Compound; Symmetry; Case; Method; Remark; Surface energy [J m⁻²]
ThCr2Si2-type LaCo2P2; -; (101) slab, 3.5 Å thick; SevenNet-0 (machine-learned potential); -; 1.14
MoAlSb; No. 107; (100) slab, 6.9 Å thick; DFT (r2SCAN); -; 2.06
NbNi8; I4/mmm; (100) surface, 11.2 Å film; MACE-MPA-0 (machine-learned potential); -; 2.42
Pt3Ga; No. 140; (101) slab, 11.2 Å thick; hybrid DFT (HSE06); doubtful: it includes the strain energy of another functional's geometry; 1.65
TiPtSi2; No. 31; (010) slab, 5.6 Å thick; PET-OMat-S (machine-learned potential); -; 1.41
PaCl4; No. 141; (001) slab, 9.4 Å thick; PET-OMat-S (machine-learned potential); -; 0.07
K2HSBr; No. 11; (010) slab, 12.0 Å thick; hybrid DFT (HSE06); -; 0.21
Ba5Ca; No. 189; (10-10) slab, 12.8 Å thick; DFT (r2SCAN); doubtful: the cells may differ in a second way, such as a distortion that only some of them made, so their differences needn't come from the stated change; 0.35
NbW; No. 227; (111) slab, 11.1 Å thick; HISS; doubtful: it includes the strain energy of another functional's geometry; 3.44
Hg2ZnSeTe2; No. 8; (010) slab, 4.4 Å thick; PBEsol+D3; doubtful: it includes the strain energy of another functional's geometry; 0.42
PdSn; No. 194; (10-10) slab, 3.5 Å thick; N12; doubtful: it includes the strain energy of another functional's geometry; 0.88
Tl2PtCl6; No. 225; (111) slab, 11.2 Å thick; hybrid DFT (HSE06); -; 0.05
CaCu2Al; No. 194; (10-10) slab, 3.6 Å thick; PET-OMAD-S (machine-learned potential); -; 1.37
CoPt; R3m; (11-20) surface, 4.0 Å film; MEAM (force field); -; 2.18
YPd2Ge2; No. 139; (100) slab, 6.3 Å thick; r²SCAN+SOC; -; 1.45
Mg3RhPt2In3; No. 189; (10-10) slab, 20.0 Å thick; DFT-PBEsol; -; 1.22